Within r2SCAN, orthorhombic TaNiP2(210) in Pnma (without spin polarization) is found to have a WF of 4.61 eV.

cubic LiNi2Si(331) in Fm-3m (without spin polarization) was studied in r2SCAN, where its WF equals 3.76 eV.